ordered Hf0.5Zr0.5N (P4/mmm); DFT-PBEsol; c13 104.6 GPa; c33 626.0 GPa; c44 123.6 GPa; ν_VRH 0.249; polycrystalline longitudinal sound velocity 6.876 km/s; polycrystalline shear wave velocity 3.973 km/s
AlB2-type TaB2 (P6/mmm); DFT-PBE; c13 201.0 GPa; c33 455.0 GPa; c44 211.3 GPa; ν_VRH 0.231; polycrystalline longitudinal sound velocity 6.861 km/s; polycrystalline shear wave velocity 4.060 km/s
TaCu (P4/mmm); DFT-r2SCAN; c13 148.8 GPa; c33 260.6 GPa; c44 104.9 GPa; ν_VRH 0.365; polycrystalline longitudinal sound velocity 4.399 km/s; polycrystalline shear wave velocity 2.029 km/s
Al5P3As2 (R3m); DFT-PBE; c13 38.20 GPa; c33 151.9 GPa; c44 38.84 GPa; ν_VRH 0.258; theoretical Vickers hardness (Hv, empirical model) 6.646 GPa; polycrystalline longitudinal sound velocity 6.859 km/s
Ta2CS (R-3m); DFT-PBEsol; c13 176.9 GPa; c33 367.1 GPa; c44 91.07 GPa; ν_VRH 0.301; polycrystalline longitudinal sound velocity 5.403 km/s; polycrystalline shear wave velocity 2.884 km/s
ordered YSc0.5Al0.5N2 (R-3m); DFT-PBE; c13 85.41 GPa; c33 379.9 GPa; c44 108.3 GPa
ordered W0.5Mo0.5SSe (P-6m2); GFN1-xTB (tight binding) (remark: doubtful: it relaxed to a cell whose proportions differ from the given one's by over 8%); c13 11.81 GPa; c33 78.08 GPa; c44 9.33 GPa
ordered Mg0.5Zn0.5Se (P3m1); DFT-PBEsol; c13 36.32 GPa; c33 98.20 GPa; c44 14.92 GPa; ν_VRH 0.344; polycrystalline longitudinal sound velocity 4.361 km/s; polycrystalline shear wave velocity 2.128 km/s
ordered LiTa0.5Nb0.5O3 (P4/m); DFT-PBEsol; c13 52.91 GPa; c33 501.7 GPa; c44 68.85 GPa; ν_VRH 0.229; polycrystalline longitudinal sound velocity 7.192 km/s; polycrystalline shear wave velocity 4.266 km/s
AlB2N2P (P3m1); DFT-PBE; c13 71.28 GPa; c33 515.6 GPa; c44 130.4 GPa; ν_VRH 0.241; theoretical Vickers hardness (Hv, empirical model) 19.24 GPa; polycrystalline longitudinal sound velocity 10.95 km/s
ordered Sn0.5Ge0.5S (R3m); rev-vdW-DF2; c13 29.42 GPa; c33 43.02 GPa; c44 28.46 GPa; ν_VRH 0.281; polycrystalline longitudinal sound velocity 3.914 km/s; polycrystalline shear wave velocity 2.161 km/s
ScInO3 (R3c); DFT-PBE; c13 104.2 GPa; c33 215.3 GPa; c44 65.54 GPa; ν_VRH 0.316; polycrystalline longitudinal sound velocity 6.758 km/s; polycrystalline shear wave velocity 3.507 km/s